Q: What does HSE06+SOC give for the InxGa1−xAs (x = 0.4375)–InxAl1−xP (x = 0.5) heterointerface on In0.375Ga0.625As(001)?
A: The CBO (In0.5Al0.5P relative to In0.4375Ga0.5625As) is 0.560 eV, the VBO (In0.4375Ga0.5625As relative to In0.5Al0.5P) is 0.644 eV, the theoretical bandgap of In0.4375Ga0.5625As is 0.723 eV and the theoretical bandgap of In0.5Al0.5P is 1.93 eV.

Q: What does HSE06+SOC give for the In0.3125Ga0.6875As0.1875Sb0.8125–Al0.75Ga0.25As0.1875Sb0.8125 heterointerface on GaSb(001)?
A: The CBO (Al0.75Ga0.25As0.1875Sb0.8125 relative to In0.3125Ga0.6875As0.1875Sb0.8125) is 0.690 eV, the VBO (In0.3125Ga0.6875As0.1875Sb0.8125 relative to Al0.75Ga0.25As0.1875Sb0.8125) is 0.367 eV, the theoretical bandgap of In0.3125Ga0.6875As0.1875Sb0.8125 is 0.292 eV and the theoretical bandgap of Al0.75Ga0.25As0.1875Sb0.8125 is 1.35 eV.

Q: What does HSE06+SOC give for Hg0.375Zn0.5Cd0.125Te/Hg0.375Cd0.625Se0.5625Te0.4375 on CdTe(001)?
A: The CBO (Hg0.375Cd0.625Se0.5625Te0.4375 relative to Hg0.375Zn0.5Cd0.125Te) is -0.493 eV, the VBO (Hg0.375Zn0.5Cd0.125Te relative to Hg0.375Cd0.625Se0.5625Te0.4375) is 0.241 eV, the theoretical bandgap of Hg0.375Zn0.5Cd0.125Te is 0.668 eV and the theoretical bandgap of Hg0.375Cd0.625Se0.5625Te0.4375 is 0.416 eV.

Q: What does HSE06+SOC give for the Al0.8125Ga0.1875As0.3125P0.6875–Ge heterointerface on Ge(110) (remark: this method failed a lab check: barrier for electrons)?
A: The CBO (Ge relative to Al0.8125Ga0.1875As0.3125P0.6875) is 0.0814 eV.

Task: estimate the HSE06+SOC result for the InxGa1−xP (x = 0.1875)–ZnS heterointerface on In0.125Ga0.875P(110) (remark: this method failed a lab check: barrier for electrons).
Answer: CBO (ZnS relative to In0.1875Ga0.8125P) -0.0926 eV

Task: estimate the HSE06+SOC result for the HgxCd1−xTe (x = 0.6875)–Hg0.375Cd0.625Se0.5625Te0.4375 heterointerface on CdTe(001).
Answer: CBO (Hg0.375Cd0.625Se0.5625Te0.4375 relative to Hg0.6875Cd0.3125Te) 0.0153 eV, VBO (Hg0.6875Cd0.3125Te relative to Hg0.375Cd0.625Se0.5625Te0.4375) 0.295 eV, theoretical bandgap of Hg0.6875Cd0.3125Te 0.105 eV and theoretical bandgap of Hg0.375Cd0.625Se0.5625Te0.4375 0.416 eV

Task: estimate the HSE06+SOC result for the InxAl1−xAs (x = 0.75)–InxGa1−xP (x = 0.9375) heterointerface on InP(001).
Answer: CBO (In0.9375Ga0.0625P relative to In0.75Al0.25As) 0.123 eV, VBO (In0.75Al0.25As relative to In0.9375Ga0.0625P) 0.364 eV, theoretical bandgap of In0.75Al0.25As 0.878 eV and theoretical bandgap of In0.9375Ga0.0625P 1.36 eV

Q: What does HSE06+SOC give for the Si1−xGex (x = 0.375)–Si1−xGex (x = 0.1875) heterointerface on Si0.75Ge0.25(001)?
A: The CBO (Si0.8125Ge0.1875 relative to Si0.625Ge0.375) is -0.139 eV, the VBO (Si0.625Ge0.375 relative to Si0.8125Ge0.1875) is 0.170 eV, the theoretical bandgap of Si0.625Ge0.375 is 0.976 eV and the theoretical bandgap of Si0.8125Ge0.1875 is 1.01 eV.

Q: What does HSE06+SOC give for ZnTe/MgSe on Zn0.5625Cd0.4375Se(001)?
A: The CBO (MgSe relative to ZnTe) is -0.487 eV, the VBO (ZnTe relative to MgSe) is 2.00 eV, the theoretical bandgap of ZnTe is 2.02 eV and the theoretical bandgap of MgSe is 3.53 eV.

Task: estimate the a dielectric-dependent hybrid+SOC result for CaSnO3/Ba0.5Pb0.5HfO3 on SrSnO3(001) (remark: this method failed a lab check: barrier for electrons).
Answer: CBO (Ba0.5Pb0.5HfO3 relative to CaSnO3) 0.608 eV

Task: estimate the HSE06+SOC result for the CdSe–CdxMg1−xSe (x = 0.875) heterointerface on ZnTe(001).
Answer: CBO (Cd0.875Mg0.125Se relative to CdSe) 0.138 eV, VBO (CdSe relative to Cd0.875Mg0.125Se) 0.0954 eV, theoretical bandgap of CdSe 1.38 eV and theoretical bandgap of Cd0.875Mg0.125Se 1.62 eV

Q: What does HSE06+SOC give for Al0.1875Ga0.8125As/In0.5625Ga0.4375As0.0625P0.9375 on GaAs(001)?
A: The CBO (In0.5625Ga0.4375As0.0625P0.9375 relative to Al0.1875Ga0.8125As) is -0.0608 eV, the VBO (Al0.1875Ga0.8125As relative to In0.5625Ga0.4375As0.0625P0.9375) is 0.293 eV, the theoretical bandgap of Al0.1875Ga0.8125As is 1.53 eV and the theoretical bandgap of In0.5625Ga0.4375As0.0625P0.9375 is 1.77 eV.